Calculated properties

[PBE0-D3(BJ)//ωB97X-D3(BJ)] Co(acac)2 + O → Co(CH3C(O)CHC(CH2)O)(acac) + OH in the gas phase, acac: acetylacetonate (remark: the same calculation in ωB97M-V missed its lab check on activation energies): ΔH_act at 298 K (quartet PES, separated reactants as zero) = -16.2 kJ mol⁻¹
[PBE0-D3(BJ)//ωB97X-D3(BJ)] gas-phase protolysis Ta(N(CH3)2)5 + N2H4 → Ta(N(CH3)2)4(NH2NH) + HN(CH3)2 (remark: the same calculation in ωB97M-V missed its lab check on activation energies): activation enthalpy at 298 K relative to the separated reactants on the singlet surface = 18.0 kJ mol⁻¹
[CCSD(T)//ωB97X-D3(BJ)] homogeneous gas-phase protolytic reaction between Nb(CH3O)Cl4 and CH3OH producing Nb(CH3O)2Cl3 and HCl (remark: the same calculation in ωB97M-V missed its lab check on activation energies; its basis overbinds saddles with such heavy atoms, so the barrier is probably too low): activation enthalpy at 298 K relative to the separated reactants on the singlet surface = -11.2 kJ mol⁻¹
[ωB97M-V//ωB97X-D3(BJ)] homogeneous gas-phase protolytic reaction between W(CH3)6 and CH3OH producing W(CH3O)(CH3)5 and CH4 (remark: this method missed its lab check on activation energies): activation enthalpy at 298 K relative to the separated reactants on the singlet surface = 38.8 kJ mol⁻¹
[PBE0-D3(BJ)//ωB97X-D3(BJ)] gas-phase ligand transfer Nb(N(CH3)2)5 + Si2H6 -> NbH(N(CH3)2)4 + CH3N(CH3)SiH2SiH3 (remark: not checked against measurements): activation enthalpy at 298 K relative to the separated reactants on the singlet surface = 41.0 kJ mol⁻¹
[ωB97M-V//ωB97X-D3(BJ)] reaction SiBr4(g) + SiHCl3(g) → SiBr3SiCl3(g) + HBr(g) (remark: not checked against measurements): activation enthalpy at 298 K relative to the separated reactants on the singlet surface = 284.4 kJ mol⁻¹
[PW6B95-D3(BJ)//ωB97X-D3(BJ)] the gas-phase reaction MoO2(acac)2 + cyclo[NHSiH2NHSiH2] → MoO(cyclo[NSiH2NHSiH2])(acac)2(OH), second reactant: a molecular model of a silazane ring of two Si; surface modeled: silicon nitride; acac: acetylacetonate (remark: not checked against measurements; a structure keeps a stray imaginary mode): activation enthalpy at 298 K relative to the separated reactants on the singlet surface = 121.2 kJ mol⁻¹
[PW6B95-D3(BJ)//ωB97X-D3(BJ)] the gas-phase ligand exchange HfH2F2 + SiH4 → HfH3F + SiH3F (remark: not checked against measurements; the saddle lies below the separated products): activation enthalpy at 298 K relative to the separated reactants on the singlet surface = 91.4 kJ mol⁻¹
[PBE0-D3(BJ)//ωB97X-D3(BJ)] homogeneous gas-phase protolytic reaction between Si(CH3)4 and HI producing SiI(CH3)3 and CH4 (remark: the same calculation in ωB97M-V missed its lab check on activation energies): activation enthalpy at 298 K relative to the separated reactants on the singlet surface = 120.7 kJ mol⁻¹
[PBE0-D3(BJ)//ωB97X-D3(BJ)] gas-phase protolysis SiH3N(CH3)2 + HN(CH3)2 → SiH2(N(CH3)2)2 + H2 (remark: the same calculation in ωB97M-V missed its lab check on activation energies): activation enthalpy at 298 K relative to the separated reactants on the singlet surface = 105.3 kJ mol⁻¹
[r2SCAN-D4//ωB97X-D3(BJ)] homogeneous gas-phase protolytic reaction between SiH3N(CH3)2 and PH3 producing CH3N(CH3)SiH2PH2 and H2 (remark: the same calculation in ωB97M-V missed its lab check on activation energies): activation enthalpy at 298 K relative to the separated reactants on the singlet surface = 180.3 kJ mol⁻¹
[r2SCAN-D4//ωB97X-D3(BJ)] CoH(PF3)3 + NH3 → CoH2(NH2)(PF3)3 (gas phase, oxidative addition) (remark: the same calculation in ωB97M-V missed its lab check on activation energies; a lower saddle may exist): activation enthalpy at 298 K (from separated reactants, quintet path) = 345.6 kJ/mol